Computed values

rev-vdW-DF2 run on reaction N2H4* → 2 NH2* on Mo(321) precovered with 1.2 PhEt per nm², 1.67 nm² cell, PhEt: ethylbenzene finished: N–N distance at the transition state (breaking bond) = 1.68 angstrom, magnitude of the imaginary frequency at the transition state in the rigid-slab approximation = 539 cm⁻¹, Bader charge on the adsorbate in the transition state (net) = -0.14 e, zero-point energy correction to the forward activation energy = -0.08 eV